First-principles data

At the r2SCAN level, Ti3FeB7 (space group #63) shows a ⟨V_Bader⟩(Ti) of 8.8 Å³, a ⟨V_Bader⟩(Fe) of 8.7 Å³ and a ⟨V_Bader⟩(B) of 8.4 Å³.